{"compound": "Cd1 Se1 Te4 Zn4", "space_group": "Imm2", "method": "SevenNet-l3i5 (machine-learned potential)", "remark": "without LO-TO splitting", "highest-frequency Γ mode without LO–TO splitting [cm-1]": 195}
{"compound": "HfTi3SiC2", "space_group": "Cmcm", "method": "MACE-MPA-0 (machine-learned potential)", "remark": "without LO-TO splitting", "highest-frequency Γ mode without LO–TO splitting [cm-1]": 574}